Task: estimate the r2SCAN meta-GGA result for hexagonal In2GaAlO6 in P-6m2, no. 187 (external pressure of 10 GPa) (remark: doubtful: two programs disagree under PBEsol).
Answer: mean lattice thermal conductivity at 300 K 33.48 W/(m K), lattice thermal conductivity across the c axis at 300 K 34.88 W/(m K) and mean lattice thermal conductivity at 300 K with a single isotope of each element 33.62 W/(m K)

Task: estimate the PET-OMat-S (machine-learned potential) result for tetragonal NaMgAs in P4/nmm, no. 129.
Answer: mean lattice thermal conductivity at 300 K 1.824 W/(m K), lattice thermal conductivity across the c axis at 300 K 2.168 W/(m K), lattice thermal conductivity along the c axis at 300 K 1.136 W/(m K) and mean lattice thermal conductivity at 300 K with a single isotope of each element 1.857 W/(m K)

Task: estimate the PET-OMAD-S (machine-learned potential) result for Si2N2O in Cmc21 (+4.5% biaxial strain in the (001) plane).
Answer: mean lattice thermal conductivity at 300 K 98.80 W/(m K) and mean lattice thermal conductivity at 300 K with a single isotope of each element 100.7 W/(m K)

Task: estimate the PET-MAD-S 1.6 (machine-learned potential) result for CaC2-type barium peroxide ([100] axis strained uniaxially by -3%).
Answer: mean lattice thermal conductivity at 300 K 6.868 W/(m K), lattice thermal conductivity across the c axis at 300 K 7.240 W/(m K), lattice thermal conductivity along the c axis at 300 K 6.123 W/(m K) and mean lattice thermal conductivity at 300 K with a single isotope of each element 6.896 W/(m K)

When unstrained LiNbO3 (R3c) is measured, the thermal conductivity is 0.042 W/(cm K) (300 K), the thermal conductivity is 4.5 W/(m K) (single crystal, in the basal plane, 300 K) and the thermal conductivity is 4.4 W/(m K) (single crystal, along c, 300 K).
Q: What does PET-OMat-S+D3(BJ) (machine-learned potential) give for ferroelectric LiNbO3 in R3c (+0.5% biaxial strain in the (0001) plane)?
A: The mean lattice thermal conductivity at 300 K is 4.358 W/(m K), the lattice thermal conductivity across the c axis at 300 K is 3.974 W/(m K), the lattice thermal conductivity along the c axis at 300 K is 5.126 W/(m K) and the mean lattice thermal conductivity at 300 K with a single isotope of each element is 4.366 W/(m K).

Task: estimate the PET-MAD-S 1.6 (machine-learned potential) result for ScAlN2 in P-4m2 (at 4 GPa).
Answer: mean lattice thermal conductivity at 300 K 94.23 W/(m K), lattice thermal conductivity across the c axis at 300 K 107.1 W/(m K), lattice thermal conductivity along the c axis at 300 K 68.47 W/(m K) and mean lattice thermal conductivity at 300 K with a single isotope of each element 94.30 W/(m K)

Task: estimate the DFT (PBEsol) result for tetragonal SrB2C2 in I4/mcm, no. 140.
Answer: mean lattice thermal conductivity at 300 K 31.68 W/(m K), lattice thermal conductivity across the c axis at 300 K 41.58 W/(m K), lattice thermal conductivity along the c axis at 300 K 11.88 W/(m K) and mean lattice thermal conductivity at 300 K with a single isotope of each element 34.62 W/(m K)

As measured, Sn (I41/amd) has a thermal conductivity of 62.3 W/(m K) (273 K).
Q: What does DFT (PBEsol) give for alpha-tin in Fd-3m, no. 227?
A: The mean lattice thermal conductivity at 300 K is 19.03 W/(m K) and the mean lattice thermal conductivity at 300 K with a single isotope of each element is 19.98 W/(m K).